Formula & Space group & Method & Remark & E$_{form}$ [eV atom⁻¹] \\
\hline
BaMg$_2$S$_3$ & Cmcm, orthorhombic & PET-OMat-S (machine-learned potential) & - & -1.48 \\
BiGaGeTe$_4$ & R3m, rhombohedral & DFT (LDA) & doubtful: it includes the strain energy of another functional's geometry & -0.15 \\
Ca$_2$O$_6$TiV & P4/mmm, tetragonal & DFT-PBE & doubtful: it includes the strain energy of another functional's geometry & -2.89 \\
AgAu$_2$Pd & P$\bar{6}$m2, hexagonal & DFT-PBE & - & -0.06 \\
AlAsGaN & Pmm2, orthorhombic & DFT-PBE & - & -0.33 \\
TiNiGe2 & Pmn21 & DFT-PBEsol & - & -0.40 \\
Al$_2$BrCl$_2$P & P2/m, monoclinic & PBE+D3(BJ) & - & -1.07 \\
Tl$_2$Ba$_2$CuO$_6$ (TBCCO-2201) & I4/mmm, tetragonal & DFT-PBEsol & doubtful: it includes the strain energy of another functional's geometry & -1.48 \\
Na3RbF4 & Cmmm & DFT (LDA) & doubtful: it includes the strain energy of another functional's geometry & -2.78 \\
GaN$_4$Sc$_3$ & P$\bar{4}$3m, cubic & PET-OMAD-S (machine-learned potential) & - & -1.40 \\
MoN$_2$Zr & P$\bar{6}$m2, hexagonal & PET-OMAD-S (machine-learned potential) & - & -1.12 \\
AgCl$_6$GaK$_2$ & Fm$\bar{3}$m, cubic & SevenNet-0 (machine-learned potential) & - & -1.38 \\
SSe$_3$Si$_2$ & C2, monoclinic & DFT-PBEsol & - & -0.47 \\
As$_3$GaIn$_2$ & I$\bar{4}$m2, tetragonal & DFT-PBEsol & - & -0.22 \\
O$_6$SnSrTi$_2$ & R32, rhombohedral & DFT-PBE & - & -2.67 \\
Al$_5$W & P6$_3$22, hexagonal & DFT-PBE & - & -0.16 \\